{"formula": "VNbO4", "sg": "Imm2", "case": "(100) surface, 8.0 Å film", "xc": "PET-OMat-S (machine-learned potential)", "surface energy [J/m²]": 0.42}
{"formula": "Na2CoRuO4", "sg": "C2/m", "case": "(010) surface, 4.5 Å film", "xc": "PBE", "surface energy [J/m²]": 0.99}
{"formula": "Na2Bi2S3Te", "sg": "Cm", "case": "(010) surface, 6.3 Å film", "xc": "PBE", "surface energy [J/m²]": 0.50}
{"formula": "TiVSi4", "sg": "F222", "case": "(110) surface, 6.1 Å film", "xc": "WC", "remark": "doubtful: it includes the strain energy of another functional's geometry", "surface energy [J/m²]": 2.71}
{"formula": "chalcopyrite InAgTe2(110) surface", "case": "4.5 Å thick", "xc": "WC", "remark": "doubtful: it includes the strain energy of another functional's geometry", "surface energy [J/m²]": 0.27}
{"formula": "Cd3ZnSe4", "sg": "P3m1", "case": "(11-20) surface, 6.3 Å film", "xc": "PET-MAD-S 1.6 (machine-learned potential)", "surface energy [J/m²]": 0.34}
{"formula": "GaBAs2(11-20) surface", "sg": "R3m, rhombohedral", "case": "7.4 Å thick", "xc": "SCAN", "remark": "doubtful: it includes the strain energy of another functional's geometry", "surface energy [J/m²]": 0.58}
{"formula": "Ti2ZrN3(110) surface", "sg": "I4/mmm, tetragonal", "case": "4.4 Å thick", "xc": "PET-MAD-S 1.6 (machine-learned potential)", "surface energy [J/m²]": 1.51}